r2SCAN+U predicts that Ba₃U₂O₇ (C2) has an average QTAIM atomic volume of Ba of 26.0 Å3, an average QTAIM atomic volume of U of 16.4 Å3 and an average QTAIM atomic volume of O of 16.2 Å3.
r2SCAN meta-GGA gives Ti₄Sb₃ (I4̄3d) a n(Ti 3d) per atom summed over filled states of 3.1, a titanium 3d band centre (filled states only, Fermi level at zero) of -1.77 eV, a n(Sb 5s) per atom summed over filled states of 1.5, an antimony 5s band centre (filled states only, Fermi level at zero) of -10.38 eV, a n(Sb 5p) per atom summed over filled states of 3.8 and an antimony 5p band centre (filled states only, Fermi level at zero) of -3.75 eV.
r2SCAN+rVV10 shifted to the HSE06 gap gives RbBaVSe₄ (P2₁/m) a RI (long-wavelength limit) of 2.48, a high-frequency dielectric constant ε∞ of 6.13, a refractive index at 589 nm of 3.06, an optical birefringence (λ → ∞) of 0.157, an optical anisotropy Δn (589 nm) of 0.506 and an optical absorption edge at 1 μm⁻¹ (direct transitions only) of 2.07 eV.
r2SCAN+rVV10 predicts that Au₂Bi₃ (C2/c) has a hyperbolic bandwidth of 0.00 eV and an average interband contribution to Im(ε) in the 800–2500 nm range of 77.
r2SCAN+rVV10 gives ZnSb2 (P21/c) a shear modulus μ of 24.3 GPa, an E-modulus of 62.1 GPa, a Poisson's ratio of 0.28, a D_calc of 5.61 g/cc, a bulk modulus of 46.8 GPa and a universal anisotropy index (5G_V/GR + KV/KR − 6) of 0.43.
r2SCAN meta-GGA predicts that YCrOSe2 (C2/m) has an orbital-resolved DOS at EF for Y 4d (eV⁻¹ per Y atom) of 0.009, an orbital-resolved DOS at EF for Cr 3d (eV⁻¹ per Cr atom) of 0.12, an orbital-resolved DOS at EF for O 2p (eV⁻¹ per O atom) of 0.001 and an orbital-resolved DOS at EF for Se 4p (eV⁻¹ per Se atom) of 0.020.
r2SCAN meta-GGA gives NbNi₆Ga (P4/mmm) a real part of the relative permittivity at 633 nm of -12 and an Im(ε) at 633 nm of 34.
r2SCAN meta-GGA predicts that HfWSi (Pnma) has a Hf-site Vzz of 7.75 ×10²¹ V/m², an EFG asymmetry parameter η at the Hf site of 0.30, an unsigned quadrupole coupling constant (QCC) of Hf of 632 MHz, a highest nuclear quadrupole resonance frequency of hafnium of 134 MHz, a W-site Vzz of -19.1 ×10²¹ V/m² and an EFG asymmetry parameter η at the W site of 0.71.
r2SCAN meta-GGA predicts that Ag9BS6 (P1) has an electron effective mass m* of 0.18 m₀.
r2SCAN meta-GGA predicts that KTlO (C2/m) has an electron effective mass at 13° from the a axis of 0.35 m₀, an electron effective mass at 13° from c* of 0.47 m₀ and an electron effective mass along the b axis of 0.51 m₀.
r2SCAN+U gives Ba4Fe3O10 (Cmce) a magnetisation μ0M of 0.29 T.
r2SCAN+rVV10 gives Rb₂Li₂ZrSe₄ (C2/m) an average Rb Bader charge of 0.79 e, an average Li Bader charge of 0.87 e, an average Zr Bader charge of 2.09 e and an average Se Bader charge of -1.35 e.
r2SCAN meta-GGA predicts that Na2ZnSi3O8 (P21) has a second-order elastic constant C46 of -10.8 GPa.
r2SCAN meta-GGA gives TiNb₆Rh (Cmmm) an E_f of -0.1 eV/atom.
r2SCAN meta-GGA gives B2S3 (R-3c) a non-SOC r2SCAN band gap of 1.52 eV. When B2S3 (phase not stated) is measured, the band gap is 3.7 eV.
r2SCAN meta-GGA predicts that Sr3Pd4Zn2 (C2/m) has a Zn-site Vzz of 3.38 ×10²¹ V/m², an EFG asymmetry parameter η at the Zn site of 0.21, an unsigned quadrupole coupling constant (QCC) of Zn of 9.97 MHz and a highest nuclear quadrupole resonance frequency of zinc of 2.97 MHz.
r2SCAN+rVV10 predicts that K₂Mn₂C₁₂O₁₂·2H₂O (P2₁/c) has an electron effective mass at 6° from c* of 32 m₀, an electron effective mass along the b axis of 39 m₀ and an electron effective mass at 6° from the a axis of 50 m₀.
HSE06 hybrid DFT gives La₂SnSe (I4₁/amd) a calculated electronic band gap of 0.0 eV.
r2SCAN+rVV10 shifted to the HSE06 gap predicts that RbLuGeSe₃ (P2₁/m) has a 589 nm refractive index for polarization 22° off the c-axis of 2.54, a refractive index at 589 nm for light polarized at 43° to a of 2.65 and a refractive index nb at 589 nm of 4.15.
r2SCAN meta-GGA predicts that TiRhPtCu (Pmmm) has a Cu-site Vzz of -2.41 ×10²¹ V/m², an EFG asymmetry parameter η at the Cu site of 0.37, an unsigned quadrupole coupling constant (QCC) of Cu of 12.8 MHz and a highest nuclear quadrupole resonance frequency of copper of 6.56 MHz.
r2SCAN meta-GGA predicts that Er₃Ru₄Si₁₂ (Cmce) (remark: 4f levels left out) has a calculated electronic band gap of 0.0 eV.
r2SCAN meta-GGA predicts that Cu₆GaSi (Pmm2) has an ε2^inter(0.5 eV) of 112, an ε2^inter(0.75 eV) of 41, an ε2^inter(1 eV) of 19, an ε2^inter(1.25 eV) of 9.9, an ε2^inter(1.5 eV) of 6.1 and an ε2^inter(2 eV) of 4.6.
r2SCAN meta-GGA predicts that Sr3Rh4Cu2 (C2/m) has a maximum spin moment within an atomic sphere of 0.45 Bohr magnetons.
HSE06 hybrid DFT predicts that C₁₇H₁₂O₄ (P1̄) has a calculated smallest direct gap of 3.54 eV and a calculated fundamental gap including spin–orbit effects of 3.47 eV.